Formula & Case & Method & Remark & Vertical level above valence band (charge 0 to -1) [eV] & Vertical level below conduction band (charge 0 to -1) [eV] \\
\hline
amorphous ZrAlO (atomic ratio Zr:Al:O = 18.2:18.2:63.6) & Cl in an interstitial position, mean over sites & HSE06 & this method missed its lab check; a learned potential made the glass & 3.11 & 2.16 \\